Ca$_{2}$O$_{6}$RuZn (I4/m)
functional: r²SCAN
enthalpy of formation: -2.04 eV atom⁻¹

MoRh2Zn (P4/mmm)
functional: PET-OMat-S (machine-learned potential)
enthalpy of formation: -0.32 eV atom⁻¹

S$_{2}$Sc$_{2}$Se (Pm)
functional: r2SCAN+D3(BJ)-ATM
enthalpy of formation: -2.15 eV atom⁻¹

ScZr$_{5}$ (P$\bar{6}$2m)
functional: TM
enthalpy of formation: -0.02 eV atom⁻¹

BiNa$_{2}$Se$_{4}$Y (P2/m)
functional: HSE06
enthalpy of formation: -1.36 eV atom⁻¹

ordered W$_{0.5}$Mo$_{0.5}$Al (Pmmm)
functional: PET-OMAD-S (machine-learned potential)
enthalpy of formation: 0.02 eV atom⁻¹

Ga$_{6}$Hf$_{2}$La$_{3}$Sc (Cmmm)
functional: GGA-PBEsol
remark: doubtful: it relaxed to a cell whose proportions differ from the given one's by over 8%
enthalpy of formation: -0.50 eV atom⁻¹

ordered Mg$_{0.4}$Cd$_{0.2}$Zn$_{0.4}$S (I$\bar{4}$m2)
functional: MACE-MPA-0 (machine-learned potential)
enthalpy of formation: -1.01 eV atom⁻¹

Sc2NiBi (Amm2)
functional: r2SCAN+rVV10
enthalpy of formation: -0.52 eV atom⁻¹

Au$_{2}$Cu$_{2}$In$_{2}$PdPt (C222)
functional: r²SCAN
enthalpy of formation: -0.27 eV atom⁻¹

Zr4Co4ZnAg (C2/m)
functional: SOGGA
enthalpy of formation: -0.29 eV atom⁻¹

Be$_{3}$Mg$_{3}$S$_{5}$Te (P3m1)
functional: SCAN+rVV10
enthalpy of formation: -1.25 eV atom⁻¹